- amorphous B74N26 at 3.061 g/cm³: r2SCAN+rVV10 (remark: a learned potential made the glass; the glass is under strong stress) Cahill-Pohl minimum thermal conductivity at 300 K 1.9 W/(m K), Cahill-Pohl minimum thermal conductivity at high temperature 5.3 W/(m K), longitudinal speed of sound 14.6 km/s, transverse speed of sound 8.99 km/s